the gas-phase dissociative ionization e⁻ + C3H8 → C2H5 + CH3⁺ + 2 e⁻, parent molecule: propane; CCSD(T)//ωB97X-D3(BJ); thermodynamic threshold (T = 0 K) 13.55 eV